First-principles data

compound	symmetry	case	theory	remark	result
hexagonal La2O3	-	vanadium-for-La substitution, charge 0, spin 1, about C3v symmetry, nucleus: O with 1 V at 1.97 Å and 3 La at 2.36 Å, 1.97 Å from the atom with the most spin	r2SCAN on HSE06 geometries	in a test radical the isotropic part was over 25% off the all-electron value	isotropic ¹⁷O hyperfine coupling a -2.50 MHz; axial ¹⁷O hyperfine coupling b (A∥ = a + 2b) 2.37 MHz
alpha-Al2O3	R-3c	Si on Al's site next to interstitial O, charge 0, spin 1/2, about C1 symmetry, nucleus: O with 4 Al at 1.86 to 1.98 Å, 4.04 Å from the atom with the most spin	PBEsol on HSE06 geometries	this charge is never the stable one	isotropic ¹⁷O hyperfine coupling a -20.2 MHz; axial ¹⁷O hyperfine coupling b (A∥ = a + 2b) -6.35 MHz; quadrupole coupling eQVzz/h of ¹⁷O 1.91 MHz; net spin on the atom (in its Voronoi cell) 0.037 electrons
monoclinic HfO2	-	Si-Ti pair (Si(Hf)–Ti(Hf)), charge +1, spin 1/2, about C1 symmetry, nucleus: O with 3 Hf at 2.04 to 2.14 Å, 4.8 Å from the atom with the most spin	PBEsol on HSE06 geometries	a lower, rearranged state exists	isotropic ¹⁷O hyperfine coupling a -4.28 MHz; axial ¹⁷O hyperfine coupling b (A∥ = a + 2b) -6.48 MHz; quadrupole coupling eQVzz/h of ¹⁷O 0.40 MHz; net spin on the atom (in its Voronoi cell) 0.041 electrons
c-In2O3	-	Rh-for-In substitution, charge +1, spin 1/2, on the In site with 6 O at a mean 2.18 Å, about Ci symmetry, nucleus: O with 4 In at 2.13 to 2.23 Å, 4.07 Å from the atom with the most spin, mean of 2 alike	r2SCAN on HSE06 geometries	in a test radical the isotropic part was over 25% off the all-electron value	isotropic ¹⁷O hyperfine coupling a -2.52 MHz; axial ¹⁷O hyperfine coupling b (A∥ = a + 2b) -2.06 MHz
quartz (SiO2)	P3_221	Ge-Cu pair (Ge(Si)–Cu(i)), charge +2, spin 1/2, about C1 symmetry, nucleus: O with 1 Si at 1.68 Å, 1 Ge at 1.78 Å and 1 Cu at 2.16 Å, 2.16 Å from the atom with the most spin	r2SCAN on HSE06 geometries	in a test radical the isotropic part was over 25% off the all-electron value	isotropic ¹⁷O hyperfine coupling a -32.5 MHz; axial ¹⁷O hyperfine coupling b (A∥ = a + 2b) -9.64 MHz
HfZrO4	Pc	W on Hf's site next to a vacancy of Zr, polar orthorhombic phase, Hf and Zr in alternate (001) planes, charge -1, spin 1/2, about C1 symmetry, nucleus: O with 1 Hf at 2.12 Å, 1 Zr at 2.13 Å and 1 O at 2.22 Å, with the most spin	PBEsol on HSE06 geometries	this charge is never the stable one	isotropic ¹⁷O hyperfine coupling a -25.6 MHz; axial ¹⁷O hyperfine coupling b (A∥ = a + 2b) -102 MHz; quadrupole coupling eQVzz/h of ¹⁷O -10.7 MHz; net spin on the atom (in its Voronoi cell) 0.682 electrons
monoclinic ZrO2	P2_1/c	Ge-F pair (Ge(Zr)–F(i)), charge 0, spin 1/2, about C1 symmetry, nucleus: O with 3 Zr at 2.06 to 2.14 Å, 2.49 Å from the atom with the most spin	r2SCAN on HSE06 geometries	a lower, rearranged state exists; in a test radical the isotropic part was over 25% off the all-electron value	isotropic ¹⁷O hyperfine coupling a -8.96 MHz; axial ¹⁷O hyperfine coupling b (A∥ = a + 2b) -7.54 MHz
hexagonal GeO2	-	Al-N pair (Al(Ge)–N(O)), charge +1, spin 1/2, about C1 symmetry, nucleus: O with 2 Ge at 1.72 to 1.75 Å, 3.0 Å from the atom with the most spin	PBEsol on HSE06 geometries	-	isotropic ¹⁷O hyperfine coupling a -3.92 MHz; axial ¹⁷O hyperfine coupling b (A∥ = a + 2b) -3.12 MHz; quadrupole coupling eQVzz/h of ¹⁷O -7.87 MHz; net spin on the atom (in its Voronoi cell) 0.018 electrons
beta-Ga2O3	C2/m	Be on Ga's site next to a vacancy of O, charge 0, spin 1/2, on the Ga site with 4 O at a mean 1.84 Å and the O site with 3 Ga at a mean 1.91 Å, about Cs symmetry, nucleus: O with 4 Ga at 1.87 to 2.11 Å, 2.01 Å from the atom with the most spin, mean of 2 alike	r2SCAN on HSE06 geometries	this charge is never the stable one; in a test radical the isotropic part was over 25% off the all-electron value	isotropic ¹⁷O hyperfine coupling a -50.4 MHz; axial ¹⁷O hyperfine coupling b (A∥ = a + 2b) -4.71 MHz
bixbyite Y2O3	-	Ge-Ge pair (Ge(Y)–Ge(Y)), charge -1, spin 1/2, on the Y site with 6 O at a mean 2.28 Å and the Y site with 6 O at a mean 2.28 Å, about C1 symmetry, nucleus: O with 1 Ge at 1.87 Å and 3 Y at 2.36 to 2.45 Å, 1.87 Å from the atom with the most spin	r2SCAN on HSE06 geometries	this charge is never the stable one; in a test radical the isotropic part was over 25% off the all-electron value	isotropic ¹⁷O hyperfine coupling a -75.8 MHz; axial ¹⁷O hyperfine coupling b (A∥ = a + 2b) -17.3 MHz
B1 MgO	-	F-vacancy pair (F(O)–V(Mg)), charge +2, spin 3/2, about C2v symmetry, nucleus: O with 5 Mg at 2.14 to 2.25 Å, with the most spin, mean of 2 alike	r2SCAN on HSE06 geometries	HSE06, which gave the structure, may spread the hole too far; in a test radical the isotropic part was over 25% off the all-electron value	isotropic ¹⁷O hyperfine coupling a -24.9 MHz; axial ¹⁷O hyperfine coupling b (A∥ = a + 2b) -29.7 MHz
ZnGaInO4	P2/m	Tc-for-Ga substitution, Ga and Zn ordered in rows, charge +1, spin 3/2, about Cs symmetry, nucleus: O with 1 Tc at 1.89 Å and 2 Zn at 2.02 Å, 1.89 Å from the atom with the most spin	r2SCAN on HSE06 geometries	in a test radical the isotropic part was over 25% off the all-electron value	isotropic ¹⁷O hyperfine coupling a -7.25 MHz; axial ¹⁷O hyperfine coupling b (A∥ = a + 2b) 5.32 MHz